First-principles data

r2SCAN ΔSCF predicts that a Zr atom (bonded to 6 O at 2.07 to 2.33 Å and 1 N at 2.35 Å; bonded to the added N; 3.0 Å into the monoclinic ZrO2(010) from the electrode's outer plane) at N on O's site (0.7 Å outside the electrode's outer plane) in a stack of m-ZrO2(010) with TiN(001) top and bottom electrodes and 5.5 additional O atoms per nm² (remark: atoms' shifts narrowly missed their lab check; one small model of the interface; includes a wider rearrangement of the stack; atoms move off their sites; a final state screened by an electron from the metal, up to 1 eV under the poorly screened one; the oxide's binding energies are probably too high) has a shift in Zr 3d core-electron binding energy (CEBE) on going from ZrF4 gas (vacuum-level zero) to the solid (Fermi-level zero) of -9.19 eV.